Calculated properties

Au3Zn (P-6m2), (11-20) surface, 4.4 Å film by r2SCAN → density of states within about 0.2 eV of the Fermi level 0.322 states/eV per atom
(1 0 0)-oriented Pd5Cu2Sb surface (I4/mmm), 8.1 Å thick film by r²SCAN+SOC (remark: doubtful: it includes the strain energy of another functional's geometry) → surface energy 1.47 J/m²
In3Ga2AlAs6 (Pm) by HSE03+SOC → calculated widest gap near the Fermi level 0.462 eV, calculated gap between filled and empty levels 0.462 eV
ordered ZnSe0.25Te0.25S0.5 (Cm) by Stillinger-Weber (force field) → bulk modulus 86 GPa